{"formula": "SrBi2O4", "sg": "R-3m", "case": "sheet, 2 layers", "xc": "MS0", "ionization energy [eV]": 4.57}
{"formula": "Ca2Mg3Pd", "sg": "R-3m", "xc": "DFT (PBEsol)", "density of states within about 0.4 eV of the Fermi level [states/eV per atom]": 0.629}
{"formula": "BaPdIn(110)", "sg": "C2/m, #12", "case": "8.8 Å thick film", "xc": "HSE06 hybrid DFT", "work function [eV]": 3.41}
{"formula": "CrAsSe", "sg": "P213", "xc": "r2SCAN meta-GGA", "volume [Å³ per atom]": 19.2}
{"formula": "SnPtO4", "case": "two-dimensional (2D) nanosheet", "xc": "r2SCAN meta-GGA", "electron affinity [eV]": 5.18}
{"formula": "Ag2MnAlS4", "sg": "I-4, #82", "case": "neutral Va_Ag (site 2 of 2), calculated in a cell of 32 atoms", "xc": "r2SCAN meta-GGA", "remark": "doubtful: the average over energy may be far from the value at the Fermi level itself, and can even change the other way", "density of states within about 0.4 eV of the Fermi level [states/eV per atom]": 0.372}
{"formula": "MgSc4Ag5", "sg": "P4/mmm, #123", "xc": "HSE06 hybrid DFT", "calculated band gap [eV]": 0.00}
{"formula": "BaFeRhAs2", "sg": "I-4m2, #119", "case": "neutral Rh_As, calculated in a cell of 25 atoms", "xc": "DFT (PBEsol)", "remark": "doubtful", "density of states within about 0.4 eV of the Fermi level [states/eV per atom]": 0.636, "spin polarisation near the Fermi level [%]": -13.58, "net spin moment of the cell [μB]": 2.519, "largest spin moment on one atom [μB]": 2.159}
{"formula": "ScRuGa", "sg": "P-62m, #189", "case": "neutral Ga_Sc, 27-site supercell, all Δμ = 0 relative to the elemental phases", "xc": "r2SCAN meta-GGA", "formation energy [eV]": 1.80}
{"formula": "RuCoCuAl", "sg": "F-43m, #216", "case": "Ni_Ru, 1-in-8 replacement", "xc": "DFT (PBEsol)", "density of states within about 0.4 eV of the Fermi level [states/eV per atom]": 1.092, "spin polarisation near the Fermi level [%]": -35.69, "largest spin moment on one atom [μB]": 1.153}
{"formula": "MgZn5O6", "sg": "C2/m", "case": "(100) surface, 6.4 Å film", "xc": "r2SCAN+D4", "ionization energy [eV]": 5.13}
{"formula": "Pb4SnSe2Te3(010)", "sg": "C2/m, #12", "case": "4.4 Å thick film", "xc": "DFT (PBEsol)", "ionization energy [eV]": 4.75}
{"formula": "FeZn2(001)", "sg": "I41/amd, #141", "case": "21.8 Å thick film", "xc": "DFT (PBEsol)", "density of states within about 0.2 eV of the Fermi level [states/eV per atom]": 0.602, "spin polarisation near the Fermi level [%]": -46.11, "largest spin moment on one atom [μB]": 2.292}
{"formula": "V5RuGa2", "sg": "P-4m2, #115", "case": "Nb_V (site 1 of 2), 1-in-20 replacement", "xc": "rev-vdW-DF2", "remark": "doubtful: it includes the strain energy of another functional's geometry", "substitution energy [eV]": 0.37}
{"formula": "InAl2NAs2(11-20)", "sg": "P3m1, #156", "case": "3.9 Å thick film", "xc": "N12-SX", "calculated smallest direct gap [eV]": 2.501}
{"formula": "rocksalt CeN(110)", "case": "7.1 Å thick film", "xc": "r2SCAN meta-GGA", "mean distance to the nearest neighbour [Å]": 2.287, "distance between the film's outermost nuclei [Å]": 5.317, "shortest distance between two atoms [Å]": 2.260}
{"formula": "BiSbAs2Se2", "sg": "C2/m, #12", "xc": "GAM", "remark": "doubtful: it includes the strain energy of another functional's geometry", "formation energy [eV per atom]": 0.01}
{"formula": "KCaClBr2(100)", "sg": "Cmcm, #63", "case": "8.4 Å thick film", "xc": "r2SCAN+D3(BJ)-ATM", "calculated band gap [eV]": 4.33}
{"formula": "CoCu7Al2", "sg": "Pm, #6", "xc": "EAM (force field)", "shear modulus (Hill average) [GPa]": 26.80, "Young's modulus (Hill average) [GPa]": 73.15, "highest zone-centre vibration of the computed cell [cm⁻¹]": 373.3, "energy of mixing from Cu4Al and Co4Al in the R-3m structure [meV/atom]": 9.486, "Poisson's ratio (Hill average)": 0.365, "longitudinal speed of sound in a polycrystal [km/s]": 4.153}
{"formula": "Pd2Sn3", "sg": "P63/mmc, #194", "xc": "HSE06 hybrid DFT", "calculated band gap [eV]": 0.00}
{"formula": "W3Si4(100)", "sg": "I4/mmm, #139", "case": "7.9 Å thick film", "xc": "PET-MAD-S 1.6 (machine-learned potential)", "surface energy [J/m²]": 3.07}
{"formula": "RuPd5GeSi2", "sg": "Amm2, #38", "case": "neutral Va_Pd (site 1 of 3), calculated in a cell of 36 atoms", "xc": "DFT (PBEsol)", "density of states within about 0.4 eV of the Fermi level [states/eV per atom]": 0.468}
{"formula": "In5GaP4Sb2", "sg": "Cm", "case": "Pb substituting for In (site 2 of 5), 1 in 15", "xc": "PET-MAD-S 1.6+D3(BJ) (machine-learned potential)", "substitution energy [eV]": 1.02}
{"formula": "Ta4Al3", "sg": "P6/mmm, #191", "case": "W_Ta (8-fold site), 1-in-16 replacement", "xc": "HSE06 hybrid DFT", "density of states within about 0.4 eV of the Fermi level [states/eV per atom]": 0.602}